Task: estimate the PBEsol+U result for RbNiO6I [P312, #149] (at 1.5 GPa) (remark: doubtful).
Answer: hole conductivity effective mass (directional harmonic mean) 4.479 m0

Task: estimate the DFT-r2SCAN result for ScPt2Ga7 [I4/mmm, #139] (+2.4% (110) biaxial strain).
Answer: lattice strain Δd/d_0 of the (110) planes -2.549 %